DFT results

BaCd₂ (Imma), r2SCAN-relaxed structure, a < b < c / HSE06 / a-axis ρ₀λ figure of merit in the constant-mean-free-path approximation 25.5 ×10⁻¹⁶ Ω m² / ρ₀λ product along b (constant mean free path approximation) 29.6 ×10⁻¹⁶ Ω m² / (ρ₀λ)_c, constant mean free path 32.9 ×10⁻¹⁶ Ω m² / ρ·λ (constant-MFP model, with ρ taken as 3/Tr σ) 29.0 ×10⁻¹⁶ Ω m²
AlMe2Cl adsorbed on amorphous SiO2 with 4.1 OH per nm², molecular adsorption, coverage 0.69 nm⁻² / rev-vdW-DF2//r2SCAN+rVV10 (remark: the same calculation in r2SCAN+rVV10 missed its lab check; one small patch, and a learned potential made the glass; the surface is metastable, as it has a lower form) / adsorption energy referenced to ½ [Me2AlCl]2 -0.73 eV
gas-phase dissociative electron attachment e⁻ + SiEtCl → SiCl⁻ + C2H5 / ωB97M-V//ωB97X-D3(BJ) (remark: not checked against measurements) / 0 K thermochemical limit for the reaction 1.90 eV
a-HfO₂, one Ar atom, saddle point at a single cell's diffusion bottleneck, in an Hf5O5 ring, centered 1.59 Å from the closest atom of the guest-free glass, closest contact d(Ar–O) = 2.48 Å / r2SCAN+rVV10 (remark: a learned potential made the glass; bonds of the glass change; a lower path may be missing) / argon partial charge from Bader analysis -0.05 e / largest single-atom displacement of the glass network 1.77 Å / host strain energy 3.42 eV
gaseous Fe(C8H14NO)2 (C8H14NO has SMILES CC([O-])=CC(C)=NC(C)C), from the crystal with space group Iba2, 4 formula units per primitive cell / rev-vdW-DF2 / permanent electric dipole moment (μ) 2.62 D / average Fe–O bond length 1.911 Å / average Fe–N bond length 1.999 Å
dissociative electron capture by gaseous TaF₅(CO) to give TaF₄(CO) + F⁻ / B2GP-PLYP-D3(BJ)//ωB97X-D3(BJ) (remark: not checked against measurements) / 0 K thermochemical limit for the reaction 2.66 eV
gaseous Ta(OEt)2, name: diethoxotantalum / B2GP-PLYP-D3(BJ)//ωB97X-D3(BJ) (remark: a ground state's spin is unsure) / electronic energy of the quartet relative to the doublet 0.26 eV
platinum (Pt) (Fm3̄m), Hᵢ diffusion, excl. tunneling effects / r2SCAN + harmonic transition-state theory (remark: this method missed its lab check on activation energies; run without spin, though r2SCAN would give the crystal moments; rough, as the barrier is comparable to kT) / deuterium-to-hydrogen diffusivity ratio at 100 °C 0.81 / deuterium-to-hydrogen diffusivity ratio at 400 °C 0.76 / deuterium-to-hydrogen diffusivity ratio at 800 °C 0.73
layered hexagonal (held flat) AlN with B on 8.33% of the cation sites and Lu on 8.33% of the cation sites, stress-free, one quasi-random Al40B4Lu4N48 cell / r2SCAN+rVV10 (remark: not checked against measurements) / lattice parameter a 3.289 Å / unit-cell parameter c 4.276 Å
H_i point defect near the interface of a-Al₂O₃ on a-In₃GaZn₂O₈, 5.8 Å from interface 1 in a-Al₂O₃, bonded to 1 O for q = +1 and to 2 Al for q = -1 / TASK (remark: one site in one model; a metastable level in HSE06; its depth differs with its charge; the same calculation in HSE06 missed its lab check) / defect level (0/-1) above EV of a-In₃GaZn₂O₈ 1.03 eV
the aqueous cleavage of the Ge-H bond of Ge(SiH3)2(OH)-H (a cluster model of SiGe) by HF2⁻, 3 further explicit waters, etchant at 1 mol/L, direct path with no adduct / ωB97M-V/SMD//B3LYP-D4 (remark: this method missed its lab check) / ΔE_elec of the reactant complex vs. separated reactants -35.3 kJ mol⁻¹ / electronic energy of the transition state relative to the separated reactants (Ge-F forms, Ge-H breaks and H transfer) 57.3 kJ/mol / electronic energy of the exit-channel complex relative to the separated-reactant asymptote -47.7 kJ mol⁻¹
InGaZnO₄ quenched into the amorphous state at 270 K ps⁻¹, O atom (bonded to 2 In, 1 Ga and 1 Zn; 3.52 Å from the defect) at interstitial H (charge -1; as H on metal; nearest metals In at 1.8 Å, Zn at 2.1 Å, In at 2.8 Å, Ga at 3.1 Å and Zn at 3.3 Å) / LAK on r2SCAN geometries (remark: such values missed their lab check; a learned potential made the glass; usually not the lowest form at this charge; includes a lasting rearrangement of the glass) / ¹⁷O quadrupole coupling constant (C_Q) 2.48 MHz
cubic gallium(III) arsenide, v_{As}–Hᵢ pair, charge +1, spin 1/2, about Cs symmetry, nucleus: As with 4 Ga at 2.45 Å, 6.22 Å from the atom with the most spin / r2SCAN on HSE06 geometries (remark: this charge is never the stable one; the isotropic part lacks core polarization; in a test radical the isotropic part was over 25% off the all-electron value) / Fermi contact hyperfine constant of ⁷⁵As 55.5 MHz / axial hyperfine interaction parameter b for ⁷⁵As (where A∥ = a + 2b) 5.78 MHz
amorphous GaZnO_x (Ga/Zn = 1/5), Ga atom (neighbours O at 1.78, 1.81 and 1.89 Å; H at 1.66 Å; nearest metal Zn at 2.82 Å; 1.66 Å from the defect) at an O vacancy holding two H (charge 0; as two H on metals; the missing O was bonded to 2 Ga and 1 Zn; nearest metals Ga at 1.7 Å, Zn at 1.9 Å, Ga at 2.9 Å, Zn at 3.4 Å and Zn at 3.6 Å) / r2SCAN (remark: not checked against measurements; a learned potential made the glass; includes a lasting rearrangement of the glass; with the core hole its sign may differ) / initial-state contribution to the Ga 1s binding energy shift from the average over Ga atoms in the defect-free film 0.03 eV / initial-state Ga 1s core-level binding energy shift relative to the same atom in the defect-free structure -0.50 eV
sapphire (aluminum oxide), Niᵢ center, charge state +2, 2 unpaired electrons, free-carrier scattering neglected, defect concentration 1 × 10²⁰ cm⁻³, directionally averaged / PBEsol (partly with r2SCAN force constants) + T-matrix and Boltzmann transport (remark: the same calculation in r2SCAN missed its lab check on dopants that give free carriers; the defect's scattering is probably a little low; leaves out scattering by the defect's spin or reorientation) / 300 K lattice thermal conductivity with phonon MFPs boundary-limited to 20 nm 10.2 W m-1 K-1 / 300 K lattice thermal conductivity with phonon MFPs boundary-limited to 100 nm 16.0 W m-1 K-1 / 300 K lattice thermal conductivity with phonon MFPs boundary-limited to 1000 nm 23.5 W m-1 K-1
Y-substituted rutile TiO₂ (16-f.u. supercell, 2 Y_Ti, 1 oxygen vacancy), most stable of the configurations tested, unstressed P1 structure, axes as in ideal rutile with a ≤ b / PBEsol (remark: the same calculation in r2SCAN+rVV10 missed its lab check; the rutile cell is partly reconstructed; the rutile cell can't hold a distortion that may lower it; the cell is polar, so this may be a frozen ferroelectric's response; undoped rutile TiO2 comes out much too soft) / wavenumber of the soft transverse optical phonon polarised along a 223 cm-1 / soft TO mode frequency for E ∥ b 75 cm-1 / soft TO mode frequency for E ∥ c 61 cm-1 / soft-mode fraction of the ionic dielectric tensor component ε_ion,aa 0.11 / soft-mode fraction of the ionic dielectric constant along b 0.14 / Δε_soft/ε_ion along c 0.39